[HISS] interstitial H near the Ge(110)/GeO2 interface, 7.7 Å into the Ge from interface 1, bonded to 2 Ge at charge +1, bonded to 1 Ge at charge -1 (remark: one site in one model; a metastable level in HSE06; its depth differs with its charge; the same calculation in HSE06 missed its lab check): (0/-1) charge transition level above the Ge VBM = 0.30 eV
[HSE06] an O vacancy near the interface of Al2O3 on Ge(001), 6.0 Å into the amorphous Al2O3 from interface 1, the upper (001) face of Ge against Al2O3, at a site bonded to 3 Al (remark: one site in one model; one charge is only metastable; includes a wider rearrangement of the stack; not converged with the cell's size; a lower structure may be missing; this method missed its lab check): (+2/+1) charge transition level above the Ge VBM = 3.58 eV, energy from the +2/+1 defect level up to the conduction band minimum of germanium = -2.91 eV, E_t − E_v (+2/+1), a-Al2O3 = 5.84 eV, E_C − E_t (+2/+1, a-Al2O3) = -0.41 eV, (+2/0) charge transition level above the Ge VBM = 2.44 eV, energy from the +2/0 defect level up to the conduction band minimum of germanium = -1.78 eV
[TASK] vacancy on a Si site near the interface of pseudomorphic Ge on (001) Si, 3.4 Å into the Si from interface 1, at a site bonded to 4 Si (remark: one site in one model; one charge is only metastable; a nearby site is lower; a lower state of another sort isn't counted; the defect moves or rebonds away from this site; the same calculation in HSE06 missed its lab check): (0/-1) charge transition level above the Ge VBM = -0.31 eV, (-1/-2) charge transition level above the Ge VBM = -0.25 eV
[HISS] interstitial H near the Ge(001)/HfO2 interface, 0.2 Å into the amorphous HfO2 from interface 1, the upper (001) face of Ge against HfO2, bonded to 1 O at charge +1, bonded to 1 O at charge -1 (remark: one site in one model; a metastable level in HSE06; includes a wider rearrangement of the stack; the H stays a proton, with its electrons on the stack's own atoms; the same calculation in HSE06 missed its lab check): (0/-1) charge transition level above the Ge VBM = 0.61 eV